Co_n (n = 6) on bare rutile-phase TiO2(110), lowest form found, unreacted with the surface
functional: DFT (PBEsol)
remark: the same calculation in r2SCAN+rVV10 missed its lab check; depends on the slab's thickness
energy per atom above the bulk-metal reference: 1.73 eV
binding energy per atom relative to free atoms (positive = bound): 4.09 eV

hydroxylated bixbyite In2O3(111) with 3.4 bridging OH/nm², reaction O-H* + InMe2Cl → O-InMeCl* + CH4 (first ligand exchange), 1.78 nm² cell
functional: HSE06-D3(BJ)//r2SCAN+rVV10
remark: not checked against measurements
energy of adsorption before reaction, with negative values for bound states: -2.25 eV
E(separated products) − E(separated reactants): -2.25 eV
energy of the adsorbed products relative to the separated reactants, before desorption: -2.37 eV
energy of desorption of the gaseous product: 0.12 eV

AlN, Li substitutional on Al adjacent to an O substitutional on N (Li_Al–O_N), charge 0, spin 1/2, about Cs symmetry, nucleus: N with 3 Al at 1.82 to 1.85 Å and 1 Li at 1.92 Å, 3.31 Å from the atom with the most spin, mean of 2 alike
functional: DD-PBE0 on HSE06 geometries
isotropic hyperfine parameter A_iso of ¹⁴N: 3.59 MHz
dipolar hyperfine coupling T of ¹⁴N (A∥ = A_iso + 2T): 2.35 MHz
N↑ − N↓ in the atom's Voronoi cell: 0.043 electrons

isolated Ga atom on 2×1-reconstructed Si(100) with each dimer atom capped by one H
functional: transition-state theory on HSE06//r2SCAN+rVV10 with r2SCAN+rVV10's prefactor
remark: the same calculation in r2SCAN+rVV10 missed its lab check on barriers
jump rate per path along the easiest diffusion direction at 25 °C: 2.4e+10 s⁻¹
jump rate per path along the easiest diffusion direction at 100 °C: 5.8e+10 s⁻¹

reaction Co(EtCp)2* → Co(cyclo[C(CHCH3)CHCHCHCH])(EtCp)* + H* on Si-terminated CoSi2(111) precovered with 16.1 Si per nm², 1.49 nm² cell
functional: harmonic transition-state theory on r2SCAN+rVV10//rev-vdW-DF2
remark: the same calculation in rev-vdW-DF2 missed its lab check on clean surfaces' barriers; may be too fast, as any rise to the separated fragments isn't counted
log10 of the forward rate constant in s⁻¹ at 200 °C: 2.1
log10 of the forward rate constant in s⁻¹ at 300 °C: 4.0
log10 of the forward rate constant in s⁻¹ at 400 °C: 5.3
log10 of the fraction of gas-phase collisions with the surface that lead to reaction at 300 °C: -1.2

SiH2Cl on Si-terminated tetragonal MoSi2(112) with 6.5 preadsorbed Br atoms per nm², 1.24 nm² cell
functional: rev-vdW-DF2
remark: the surface itself rearranges; the layer rearranges into a higher form than its reference, and a lower one may exist; the layer has a lower arrangement that the search missed
shortest bond from adsorbate Si to surface Si: 2.37 Å
length of the Si–H bond in the adsorbed state: 1.49 Å
length of the Si–Cl bond in the adsorbed state: 2.08 Å

bulk GaN (P63mc) in which arsenic occupies 6.25% of the nitrogen positions (impurity density 2.7×10²¹ cm⁻³), periodic array of neutral dopants, at the undoped r2SCAN lattice, no spin-orbit coupling
functional: TASK on r2SCAN geometries
remark: not checked against measurements
scattering potential of the dopant for conduction electrons (product of cell volume and r.m.s. matrix element, wave vector change 0.61 Å⁻¹, 1.21 eV from the band edge): 66 eV Å³

pristine Ni(111), ordered monolayer of the alkyne C14H26 (R-C≡CH → RCC* + ½ H2, R = dodecyl), 3.85 molecules per nm², 1 per cell
functional: r2SCAN+rVV10 on rev-vdW-DF2 geometries
remark: not checked against measurements
ΔE_rxn per molecule (vs uncoated surface + gas, negative if favourable): -2.84 eV
Φ_bare: 5.00 eV

perovskite-type BaTiO3 incorporating 1 Ga on the Ti sublattice and 1 H in the interstices per 8 formula units, lowest arrangement found, stress-free, space group P1, pseudocubic axes a ≤ b ≤ c
functional: DFT (PBEsol)
remark: not checked against measurements; includes local shifts around the defects
mean polar displacement Δ_Ti along a: 0.008 Å
mean Ti polar displacement along the b axis: 0.102 Å
average polar displacement of Ti along c: 0.131 Å

monoclinic ZrO2(-111) hydroxylated to 4.5 bridged OH groups/nm², surface O atom (bonded to H and Zr, and to Sn of the adsorbate; accepting an H bond from O; 0.4 Å above the adsorbate-free surface's top heavy atom) beside intact adsorbed Sn(NMe2)4, coverage 0.75 per nm²
functional: r2SCAN ΔSCF on r2SCAN+rVV10 geometries
remark: its lab check passed, but had no case like this; a bond of the surface opens
EB(O 1s) (adsorbate-free surface E_vac = 0, calibrated to one experimental line): 536.11 eV
XPS chemical shift of O 1s from the substrate component: 1.45 eV
O 1s core-level shift excluding final-state screening, relative to the same line of the substrate: 0.66 eV
final-state contribution to the O 1s core-level shift relative to the substrate peak: 0.79 eV

Ge, substitutional C adjacent to substitutional S (C_Ge–S_Ge), at the measured lattice, charge 0, atom: S with 3 Ge at 2.40 Å, part of the defect
functional: HSE06 ΔSCF on r2SCAN geometries
remark: such values missed their lab check, which had only other elements; one k-point can split like atoms by about 0.3 eV
S 2p core-level shift with respect to S_Ge in the 0 charge state: 0.25 eV

short-circuited Rh(110)/Hf0.5Zr0.5O2(001)/Rh(110) capacitor with a monoclinic (P21/c) film, 8 cation planes thick, ordered alloy, clamped to the polar phase's lattice, twofold axis a along the polar phase's long axis, fcc Rh strained to fit the film, abrupt single-domain model
functional: RPBE on r2SCAN+rVV10 geometries
remark: not checked against measurements
strength of the electric field in the film perpendicular to its plane: 0.2 MV/cm

amorphous InZnO_x (In/Zn = 1/3), Zn atom (bonded to 4 O; 3.82 Å from the defect) at an O vacancy (charge 0; the missing O was bonded to 1 In and 3 Zn; nearest metals Zn at 1.8 Å, Zn at 1.9 Å, In at 2.2 Å, Zn at 2.8 Å and Zn at 3.4 Å)
functional: DFT (r2SCAN)
remark: such values missed their lab check; a learned potential made the glass
electric quadrupole interaction constant C_Q(⁶⁷Zn): 21.8 MHz
quadrupolar asymmetry parameter ηQ: 0.25

gaseous Sc(OH)3, name: trihydroxoscandium
functional: binary-encounter-Bethe (BEB) theory on G0W0 levels//ωB97X-D3(BJ)
remark: not checked against measurements
k_ion (Maxwellian electrons, kBT = 2 eV): 2e-16 m³/s
k_ion (Maxwellian electrons, kBT = 3 eV): 1.8e-15 m³/s
k_ion (Maxwellian electrons, kBT = 5 eV): 1.3e-14 m³/s
k_ion (Maxwellian electrons, kBT = 10 eV): 6.6e-14 m³/s

cubic SrTiO3 (Pm-3m), Ar interstitial (Ar_i)
functional: DD-RSH-CAM
remark: the guest may have taken a host atom's site
shortest Ar–Ti bond length, q = 0: 2.44 Å

H interstitial near the amorphous SiO2/monolayer MoS2 interface, 0.4 Å into the monolayer MoS2 from interface 2, bonded to 1 O at charge +1, bonded to 1 S at charge -1, Fermi level at the VBM of monolayer MoS2, against H2 molecules
functional: r2SCAN+rVV10
remark: one site in one model; its depth differs with its charge; not checked against measurements
ΔEf, charge state +1: 0.23 eV

amorphous AlOF, ligand transfer F* + Ga(CH3)3 → CH3* + GaF(CH3)2, which hands CH3 to a top Al atom (originally bonded to 4 F and 2 O), 1.39 nm² cell
functional: ωB97M-V//r2SCAN+rVV10
remark: not checked against measurements; one site of one small amorphous model; the ligand ends on another atom; the starting site has a lower form
ΔEr from the lowest-energy bound state found to the separated products: 2.51 eV

thermally activated (plasma-free) ALD of CoSi on CoSi(100) exposing both Co and Si, exposures in the order Co2(CO)8, Si2Cl6, H2, doses: 10 Pa for 2 s then 100 Pa for 10 s then 100 Pa for 10 s, with 5 s purges
functional: a mean-field microkinetic model on RPBE//rev-vdW-DF2 (worse than guessing on published processes)
remark: this model missed its lab check; growth from the precursor alone may be false; the model has no sink for the precursor's carbon, so any that stays limits growth; unlimited, CVD-like growth from an endless supply of gas, off the film's composition
net GPC (Co, 200 °C): 30000 atoms/nm²
net GPC (Si, 200 °C): 0.12 atoms/nm²

substitutional W on the Al site of the Σ9(221)[1-10] symmetric tilt grain boundary in CsCl-type NiAl, 1.35 solute atoms per nm²
functional: LAK + Landauer transport
remark: the same calculation in r2SCAN missed its lab check on pure metals' clean boundaries; a lower structure may exist; may not be converged
additional specific resistance due to the solute: 0.1 fΩ m²
area-normalized resistance: 1.28 fΩ m²
mean probability of electron backscattering at the interface: 57.5 %
Landauer conductance per unit area: 0.4502 ×10¹⁵ S/m²

MgO, Sn substitutional on Mg (Sn_Mg), charge +1, spin 1/2, about Oh symmetry, nucleus: Mg with 6 O at 2.06 to 2.11 Å, 4.25 Å from the atom with the most spin, mean of 6 alike
functional: r2SCAN on HSE06 geometries
remark: this charge is never the stable one; the isotropic part lacks core polarization
²⁵Mg isotropic hyperfine coupling constant: -5.64 MHz
axial component b of the ²⁵Mg hyperfine tensor (A∥ = A_iso + 2b): -0.37 MHz

W substituting for Ni at the (011) twin boundary in MnP-type NiSi, one solute atom per 0.66 nm²
functional: DFT (PBEsol)
remark: not checked against measurements
energy of the solute at its most stable segregation site minus that on a substitutional site in bulk NiSi: -0.15 eV

antiferroelectric PbZrO3, Pt interstitial (Pt_i)
functional: hybrid DFT (HSE06)
remark: a lower state may be missing; spin-orbit coupling matters here, and is left out; less sure for a partly filled d or f shell; the host's gap is unsure; this method missed its lab check
transition level (0/2-) above Ev: 3.34 eV
transition level (0/2-) below Ec: 0.59 eV
transition level (2-/4-) above Ev: 3.36 eV
transition level (2-/4-) below Ec: 0.57 eV

isolated Zn adatom on W(100)
functional: DFT (PBEsol)
remark: the same calculation in r2SCAN+rVV10 missed its lab check on metal adatoms
ΔE_ads from the free atom (negative = exothermic): -2.422 eV

OH/H-terminated Si0.5Ge0.5(100), OH on the dimer Si and H on the dimer Ge, alternating sides along the row, reaction O-H* + InMe3 → O-InMe2* + CH4 (first ligand exchange), 1.22 nm² cell
functional: RPBE//r2SCAN+rVV10
remark: not checked against measurements; one random arrangement of the alloy
energy of adsorption before reaction, with negative values for bound states: 0.03 eV
E(separated products) − E(separated reactants): -0.95 eV
energy of the adsorbed products relative to the separated reactants, before desorption: -0.83 eV
energy of desorption of the gaseous product: -0.13 eV